Calculated properties

At the optB86b-vdW on r2SCAN geometries level, Cd diffusion by exchange with a vacancy in WSi₂ (tungsten disilicide) (I4/mmm) (substitutional on the Si site, paired with V_Si) (remark: the same calculation in r2SCAN missed its lab check; may not be converged with the cell's size) shows an extrinsic diffusion activation energy (fixed vacancy concentration) of 0.78 eV. According to r2SCAN, Cr diffusion by exchange with a vacancy in Ir-Al compound IrAl (Pm3̄m) (substitutional on the Ir site, paired with V_Ir) (remark: this method missed its lab check; the ideal crystal is unstable in this method; an upper bound) has an extrinsic diffusion activation energy (fixed vacancy concentration) of 5.01 eV. According to r2SCAN, Ta diffusion by exchange with a vacancy in RuSi (ruthenium monosilicide) (Pm3̄m) (substitutional on the Ru site, paired with V_Ru) (remark: this method missed its lab check; an upper bound) has an extrinsic diffusion activation energy (fixed vacancy concentration) of 3.42 eV. According to RPBE on r2SCAN geometries, Na diffusion by exchange with a vacancy in Ni₃Si (trinickel silicide) (Pm3̄m) (substitutional on the Ni site, paired with V_Ni) (remark: the same calculation in r2SCAN missed its lab check; an upper bound) has an extrinsic diffusion activation energy (fixed vacancy concentration) of 0.66 eV. At the r2SCAN level, Pt diffusion by exchange with a vacancy in TiSi (titanium monosilicide) (Pnma) (replacing titanium, paired with a titanium vacancy, with b < c < a) (remark: this method missed its lab check) shows an extrinsic diffusion activation energy (fixed vacancy concentration) of 2.73 eV. According to r2SCAN, Co diffusion by exchange with a vacancy in MoSi₂ (molybdenum disilicide) (I4/mmm) (substitutional on the Si site, paired with V_Si) (remark: this method missed its lab check; may not be converged with the cell's size; an upper bound) has an extrinsic diffusion activation energy (fixed vacancy concentration) of 0.72 eV.